First-principles data

compound & case & theory & remark & E$_{act}$ (adsorbed reactants → TS) [eV] & TS energy relative to isolated reactants [eV] & E$_{a}$,rev (from adsorbed products) [eV] \\
\hline
hydroxylated α-cristobalite SiO$_{2}$(101) (4.9 OH/nm², single silanols) & etch step (*O)GeF3 + HCl(g) → *OH + GeClF3(g) (HCl breaking the last Ge-O back bond; once the site has reacted with 2 HF; Ge in place of the reacting Si atom; the site also has a dative bond to *OH), 1.63 nm² surface cell & HSE06-D3(BJ)//r2SCAN+rVV10 with a CCSD(T) cluster correction & r2SCAN+rVV10 missed its lab check on barriers & 1.30 & 0.91 & 1.40 \\